Simulation summary

Al2ClN, sheet, +0.75% in-plane biaxial strain | PBEsol | electron affinity (EA) 2.97 eV
S2Zr, sheet | PBEsol | electron affinity (EA) 5.34 eV
BP, sheet | HSE06 | electron affinity (EA) 4.05 eV
La2O2Sb2Se3S, sheet | revPBE+D3(BJ) (remark: doubtful) | electron affinity (EA) 4.69 eV
WMoS4, sheet, +1% biaxial strain in its plane | HSE06@PBE | electron affinity (EA) 3.90 eV
SnSe2, sheet | PBE | electron affinity (EA) 5.26 eV
AsSeSn, sheet, cell parameters taken from GeAsSe | revPBE | electron affinity (EA) 3.50 eV
WSe2, sheet | r²SCAN | electron affinity (EA) 3.69 eV
PtTe2, sheet, uniaxially strained by +2.25% along a shortest lattice vector | PBE0@PBE | electron affinity (EA) 3.81 eV
Bi2SSeTe, sheet | PBE (remark: doubtful) | electron affinity (EA) 4.62 eV
Hf2S8SnTi, sheet | PBEsol | electron affinity (EA) 5.78 eV
InSSbTe2, sheet | PBE (remark: doubtful) | electron affinity (EA) 5.59 eV
S4Se2W3, sheet | HSE06 | electron affinity (EA) 3.42 eV
SnSe, sheet | LDA | electron affinity (EA) 3.78 eV
Br6CdGe, sheet | r²SCAN | electron affinity (EA) 5.40 eV
InS, sheet | PBE0@PBE | electron affinity (EA) 3.07 eV
Br6CaMg2, sheet | PW91 | electron affinity (EA) 2.75 eV
MgO2Pb, sheet | PBE0@PBE (remark: doubtful) | electron affinity (EA) 1.12 eV
ordered W0.5Mo0.5Se2, sheet | LAK | electron affinity (EA) 3.62 eV
GeSb2Se4, sheet, -0.8% biaxial strain in its plane | rev-vdW-DF2 (remark: doubtful) | electron affinity (EA) 4.84 eV
GeSe, sheet, +3% uniaxial strain along a shortest lattice vector | HSE06@PBE (remark: doubtful: the k-points may have missed a band edge, or a crossing of bands) | electron affinity (EA) 3.32 eV
ordered MoSe1.5Te0.5, sheet | PBEsol (remark: doubtful) | electron affinity (EA) 3.66 eV
CdBrI, sheet | WC (remark: doubtful) | electron affinity (EA) 3.74 eV
ordered GeS1.5Se0.5, sheet, cell parameters taken from Sn2S3Se | PBE (remark: doubtful) | electron affinity (EA) 5.93 eV
F8SnTi, sheet, +2% in-plane biaxial strain | PBE | electron affinity (EA) 6.71 eV
ordered SiAs0.5P0.5, sheet | PBE (remark: doubtful) | electron affinity (EA) 3.95 eV
MoS2, sheet | r²SCAN+rVV10+SOC | electron affinity (EA) 4.40 eV
SSeSn, sheet | HSE06 (remark: doubtful) | electron affinity (EA) 5.14 eV
CrGe2MoTe6, sheet, +1% in-plane biaxial strain | PBE | electron affinity (EA) 4.79 eV
Bi2SeTe2, sheet | PBE+D3 | electron affinity (EA) 4.45 eV
ordered GaSe0.5S0.5, sheet, +1% in-plane biaxial strain | HSE06@PBE (remark: doubtful) | electron affinity (EA) 3.49 eV
BaCSSi, sheet | WC (remark: doubtful) | electron affinity (EA) 4.96 eV